First-principles data

* Ga<sub>3</sub>Cu<sub>8</sub>Ca<sub>3</sub> (P-1, No. 2), neutral Cu on the Ca site (Cu<sub>Ca</sub>) (15-fold site), 28-atom simulation cell: HSE06 near-Fermi-level density of states (DOS, window half-width ≈ 0.4 eV) 0.303 states/eV per atom
* Pt<sub>12</sub>TaY<sub>3</sub> (P4/mmm, No. 123), neutral Y-site vacancy (V<sub>Y</sub>) (site 2 of 2), 32-atom simulation cell: PBEsol near-Fermi-level density of states (DOS, window half-width ≈ 0.4 eV) 0.608 states/eV per atom
* Si<sub>2</sub>CGe (Pmc2<sub>1</sub>, No. 26): WC near-Fermi-level density of states (DOS, window half-width ≈ 0.4 eV) 0.097 states/eV per atom
* TaHf<sub>3</sub>S<sub>2</sub>Se<sub>6</sub> (P2/m, No. 10): LDA near-Fermi-level density of states (DOS, window half-width ≈ 0.4 eV) 0.309 states/eV per atom
* Ga<sub>3</sub>RhCa<sub>3</sub>Ge<sub>2</sub> (P-62m, No. 189), neutral Ge-site vacancy (V<sub>Ge</sub>), 27-atom simulation cell: r2SCAN near-Fermi-level density of states (DOS, window half-width ≈ 0.4 eV) 0.443 states/eV per atom
* Sn2Ge5 (P1): r2SCAN near-Fermi-level density of states (DOS, window half-width ≈ 0.4 eV) 0.043 states/eV per atom
* infinite-layer CuSrO<sub>2</sub> (P4/mmm, No. 123), N substituting for O (N<sub>O</sub>), site fraction 1/16: HSE06 near-Fermi-level density of states (DOS, window half-width ≈ 0.4 eV) 0.213 states/eV per atom
* NiCaAsN (P4/nmm, No. 129): HSE06 near-Fermi-level density of states (DOS, window half-width ≈ 0.4 eV) 0.294 states/eV per atom
* ZrTiSe4 (P2/m), Bi substituting for Se (next to 2 Ti and 1 Zr), 1 in 16: HSE06+D3(BJ) near-Fermi-level density of states (DOS, window half-width ≈ 0.4 eV) 0.224 states/eV per atom
* InTiY<sub>2</sub>N (P4/mmm, No. 123), vanadium substituting for Ti, 25% V substitution: r2SCAN near-Fermi-level density of states (DOS, window half-width ≈ 0.4 eV) 0.428 states/eV per atom, spin polarisation of the electronic states near the Fermi level 7.62 %, net magnetic moment of the simulation cell (spin only) 7.826 μB, largest on-site spin moment 2.055 μB
* Ti4Nb3Pt2 (P-3m1), neutral Ti vacancy (next to 4 Nb, 4 Pt and 6 Ti), 36-atom cell: PBEsol near-Fermi-level density of states (DOS, window half-width ≈ 0.4 eV) 0.865 states/eV per atom
* Cu<sub>5</sub>Pd (Cmmm, No. 65), Zn substituting for Pd (Zn<sub>Pd</sub>), 16.7% Zn substitution: PBEsol near-Fermi-level density of states (DOS, window half-width ≈ 0.4 eV) 0.309 states/eV per atom
* InAgSr<sub>6</sub> (C2/m, No. 12): optB88-vdW near-Fermi-level density of states (DOS, window half-width ≈ 0.4 eV) 0.916 states/eV per atom
* ZrVMn4 (F-43m), neutral Zr vacancy, 24-atom cell: r2SCAN (remark: doubtful) near-Fermi-level density of states (DOS, window half-width ≈ 0.4 eV) 0.891 states/eV per atom, spin polarisation of the electronic states near the Fermi level 19.69 %, net magnetic moment of the simulation cell (spin only) 15.5 μB, largest on-site spin moment 1.968 μB
* V5B2C (I4/mcm), neutral C-on-B antisite, 32-atom cell: HSEsol near-Fermi-level density of states (DOS, window half-width ≈ 0.4 eV) 0.267 states/eV per atom
* Ta2PdS6 (C2/m), Si substituting for S (site 3 of 3), 1 in 18: LDA near-Fermi-level density of states (DOS, window half-width ≈ 0.4 eV) 0.219 states/eV per atom